Compound  Method  d(C_ads–Ta_surf), shortest [Å]  d(N_ads–Ta_surf), shortest [Å]  Longest carbon-nitrogen bond length in the adsorbate [Å]  Longest carbon-hydrogen bond length in the adsorbate [Å]
CH2NC adsorbed on N-terminated ε-TaN(10-11)  rev-vdW-DF2  2.06  2.12  1.42  1.10